Calculated properties

Zn2La3YO8 in Amm2 | HSE06 hybrid DFT | calculated band gap 2.04 eV
cubic RbVBr6 in #216, +1.5% [001] uniaxial strain | vdW-DF-cx | volume 31.5 Å^3/atom